DFT results

With optB86b-vdW+SOC, we obtain for tetragonal Mo2AlSb3 (P-4m2, No. 115) a magnetization M of 0.2 μB per atom. With DFT (PBEsol), we obtain for EuLaZnIn (Imm2) a magnetization M of 1.8 μB per atom. With r2SCAN meta-GGA, we obtain for orthorhombic iron tetrafluoride (FeF4) (Cmmm, No. 65) (remark: not the ground state) a magnetization M of 0.0 μB per atom. With TASK, we obtain for antiperovskite Co3ZnC a magnetization M of 0.7 μB per atom. Calculations on trigonal BaIrSiO6 (P312, No. 149) ([11-20] axis strained uniaxially by -1%) with optB86b-vdW yield a magnetization M of 0.2 μB per atom. Calculations on tetragonal Co4PdPt3 (I4/mmm, No. 139) with DFT-LDA yield a magnetization M of 1.1 μB per atom. With DFT-LDA, we obtain for rhombohedral CaReF6 (R-3, No. 148) a magnetization M of 0.4 μB per atom. With OFR2, we obtain for tetragonal Ti4MoCu3 (P4/mmm, No. 123) a magnetization M of 0.3 μB per atom.